Calculated properties

* SrPtGa3 (Cmcm): PBEsol density of states within about 0.2 eV of the Fermi level 0.306 states/eV per atom, shear modulus (Hill average) 39.17 GPa, Young's modulus (Hill average) 101.1 GPa, Poisson's ratio (Hill average) 0.290, longitudinal speed of sound in a polycrystal 4.002 km/s, transverse speed of sound in a polycrystal 2.175 km/s
* HfSTe (P2<sub>1</sub>/m), two-dimensional (2D) nanosheet, 1 layer: LDA density of states within about 0.2 eV of the Fermi level 0.139 states/eV per atom
* TiFe2Rh (F-43m), (110) surface, 4.2 Å film: r2SCAN (remark: doubtful) density of states within about 0.2 eV of the Fermi level 0.810 states/eV per atom, spin polarisation near the Fermi level -49.75 %, largest spin moment on one atom 3.030 μB
* GdTe<sub>3</sub> (Cmcm): rVV10 density of states within about 0.2 eV of the Fermi level 0.288 states/eV per atom, spin polarisation near the Fermi level 2.30 %, largest spin moment on one atom 6.978 μB
* La<sub>2</sub>Pd<sub>3</sub>Zn<sub>6</sub>(10-10) surface (P-62m), 19.8 Å film: HISS density of states within about 0.2 eV of the Fermi level 0.401 states/eV per atom
* Ti<sub>3</sub>Ni<sub>3</sub>Ge<sub>2</sub>Si(10-10) surface (P-62m), 5.3 Å film: LDA density of states within about 0.2 eV of the Fermi level 1.287 states/eV per atom
* Fe5Pt (R-3m), (11-20) surface, 7.7 Å film: HSE06 (remark: not the ground state) density of states within about 0.2 eV of the Fermi level 0.206 states/eV per atom, spin polarisation near the Fermi level 0.30 %, largest spin moment on one atom 3.349 μB
* Ti<sub>3</sub>GeC(110) surface (Cmcm), 9.1 Å film: HSE06 density of states within about 0.2 eV of the Fermi level 0.528 states/eV per atom
* Mn<sub>3</sub>Sb, film, in (111) orientation,, about 9 Å thick, with Fe for the outermost Mn: HSE06 density of states within about 0.2 eV of the Fermi level 0.368 states/eV per atom, spin polarisation near the Fermi level -36.98 %, largest spin moment on one atom 3.573 μB
* HfZr<sub>2</sub>Cu(110) surface (P4/mmm), 8.9 Å film: mBEEF density of states within about 0.2 eV of the Fermi level 1.222 states/eV per atom
* Ca<sub>3</sub>IrAl<sub>3</sub>Si<sub>2</sub>, film, in (10-10) orientation,, about 12 Å thick (on the ordered crystal's own axes): v2-sregTM density of states within about 0.2 eV of the Fermi level 0.596 states/eV per atom
* HfRhNiSn(110) surface (F-43m), 6.7 Å film: PBEsol density of states within about 0.2 eV of the Fermi level 0.657 states/eV per atom